monoclinic hafnium oxide, Mg atom occupying a Hf lattice site, direction-averaged, q = -2, n_def = 1e20 cm⁻³, carrier-phonon scattering not included | r2SCAN + T-matrix and Boltzmann transport (remark: this method missed its lab check on dopants that give free carriers; the defect's scattering is probably a little low; the host's anharmonic force constants fit less well than usual) | lattice thermal conductivity κL at 200 K 16.1 W/m·K | lattice thermal conductivity κL at 400 K 8.37 W/m·K | lattice thermal conductivity κL at 600 K 5.84 W/m·K